Computed values

r²SCAN+rVV10 and r²SCAN run on Mg2HgCdSe4 (space group I-42m) finished: strongest Raman line = 164 cm-1, strongest Raman line percent of area = 36, strongest Raman line efficiency = 190 ×10⁻⁹ per cm per sr, total Raman efficiency = 540 ×10⁻⁹ per cm per sr, mean electronic permittivity = 5.85
DFT (r2SCAN) run on SrSnF6 (space group Fm-3m) finished: strongest Raman line = 615 cm-1, strongest Raman line percent of area = 65, strongest Raman line efficiency = 30 ×10⁻⁹ per cm per sr, total Raman efficiency = 46 ×10⁻⁹ per cm per sr, mean electronic permittivity = 1.79
DFT (r2SCAN) run on BeAl2SiN4 (space group I-42m) finished: strongest Raman line = 630 cm-1, strongest Raman line percent of area = 56, strongest Raman line efficiency = 54 ×10⁻⁹ per cm per sr, total Raman efficiency = 96 ×10⁻⁹ per cm per sr, mean electronic permittivity = 4.26
DFT (r2SCAN) run on Ca4Hf4O11 (space group Pm) finished: strongest Raman line = 375 cm-1, strongest Raman line percent of area = 13, strongest Raman line efficiency = 580 ×10⁻⁹ per cm per sr, total Raman efficiency = 4500 ×10⁻⁹ per cm per sr, mean electronic permittivity = 5.19